First-principles data

Task: estimate the r2SCAN meta-GGA result for monoclinic LaCuOTe [P2_1/m].
Answer: ΔEf -2.08 eV per atom

Task: estimate the r2SCAN meta-GGA result for rhombohedral ThMo6As2Te6 [R-3].
Answer: bulk elastic modulus 75 GPa

Task: estimate the r2SCAN meta-GGA result for a (114) slab of tetragonal SrPd2As2 [I4/mmm].
Answer: surface energy per unit area 0.74 J/m²

Task: estimate the r2SCAN meta-GGA result for hexagonal Bi2Nb3S6 [P6_3/mcm].
Answer: magnetic moment per atom 0.00 μB per atom